r²SCAN predicts that triclinic Y7AlTcSi7O28 [P1, no. 1] has a formation energy of -3.31 eV/atom.

RPA on RPBE's orbitals, for r²SCAN's lowest face gives tetragonal Na2CuAl4Si2 [I4/mmm, no. 139] a RPA surface energy of 0.32 J/m2.

derived from HSE06, and from the study of self-trapping (r²SCAN, with the carrier's self-interaction removed), with any spin-orbit correction gives rhombohedral Ca2BiTaO6 [R3, no. 146] a calculated energy gap, corrected for any spin-orbit coupling, minus the depth of the self-trapped hole (STH) state measured from the VBM of 2.86 eV.

r²SCAN+rVV10 predicts that tetragonal KNiVS4(0 0 1) [P42/mnm, no. 136] (non-spin-polarized) (remark: may be polar) has a γ_surf of 0.53 J/m2.

r²SCAN gives Ca3TeO6 [R-3] a self-trapping energy of the electron polaron of 0.72 eV, a self-trapped electron level depth of 2.21 eV and an energy gain from electron self-localization on a metal or metalloid atom of 0.72 eV.

r²SCAN predicts that hexagonal ordered CdTe0.75Se0.25(10-10) [P63mc, no. 186] has an ionization potential of 5.57 eV.

r²SCAN+U+rVV10 predicts that orthorhombic Cr4O5F2 [C2221, no. 20] has a crystallographic density D_x of 4.83 g cm⁻³ and an energy above the convex hull of competing phases of 35 meV atom⁻¹.

r²SCAN predicts that monoclinic V8FeNi7Cu8 [Pm, no. 6] has a total magnetic moment per atom of 0.00 μ_B/atom.

r²SCAN gives orthorhombic Na3CuTe2 [Ibam, no. 72] a bulk modulus of 27 GPa.

HSE predicts that triclinic KNaZnB2O5 [P-1, no. 2] has a calculated minimum direct band gap of 5.76 eV.

r²SCAN+rVV10 predicts that monoclinic BeAs2O6 [C2/c, no. 15] has an electron effective mass for density of states calculations of 0.55 m₀, a m*_DOS,h of 3.97 m₀, a minimum interband spacing to the next-higher band over near-edge electron states of 0.77 eV, an electron effective mass in the lightest direction of 0.52 m₀, a heaviest principal electron mass of 0.63 m₀ and a magnitude of the exchange splitting of the conduction band edge of 0.00 eV.

r²SCAN gives orthorhombic LuHf2Pt3SnGeBi(1 0 0) [C2221, no. 20] a γ_surf of 1.51 J/m2.

r²SCAN+U gives rhombohedral SrNi2V2O8 [R-3, no. 148] a modulus of elasticity in shear of 45 GPa and a Young's modulus of 115 GPa.

HSE gives monoclinic GaTaO4 [C2/m, no. 12] (remark: without LO-TO splitting) a highest Γ-point phonon frequency of 949 cm^-1.

HSE gives trigonal Ca12HgPb3Sn4As6Se10 [P-3m1, no. 164] a calculated bandgap energy of 0.00 eV.

r²SCAN+rVV10 gives orthorhombic In [Fddd, no. 70] a formation energy of 0.00 eV/atom.

r²SCAN predicts that a dilute O solute in Ca6Hf13N19 [R-3] has an enthalpy of solution of O substituting for N of -7.73 eV, a heat of solution of oxygen on the nitrogen sublattice at the solubility limit of -1.32 eV and a volume change per O atom substituting for N of -2.8 Å³.

r²SCAN predicts that trigonal Ni5Ir10Au3(0001) [P-3m1, no. 164] (slab: large) has a hydrogen adsorption energy calculated with the r²SCAN functional of 0.12 eV, an oxygen adsorption energy calculated with the r²SCAN functional of 1.89 eV and a r²SCAN adsorption energy difference ΔE_H* − ΔE_O* of -1.77 eV.

r²SCAN gives rhombohedral Ac3Cu3P4 [R-3m, no. 166] a total magnetic moment per atom of 0.00 μ_B/atom.

r²SCAN gives FeCo2Be [Fm-3m] a mean atomic volume of 10.1 Å^3/atom.

r²SCAN gives rhombohedral SrCu9Al4(11-20) [R3c, no. 161] a γ_surf of 1.46 J/m2.

HSE gives Mg6V2O9 [R-3] a calculated bandgap energy of 2.93 eV.

r²SCANh predicts that orthorhombic K7Ti4ON7 [Pmc21, no. 26] has a calculated minimum direct band gap of 2.84 eV, a crystallographic density D_x of 2.67 g cm⁻³ and an energy above the convex hull of competing phases of 23 meV atom⁻¹.

r²SCAN+U predicts that Ni5Co3O8 [Im-3m] has a crystallographic density D_x of 6.64 g cm⁻³ and an energy above the convex hull of competing phases of 6 meV atom⁻¹.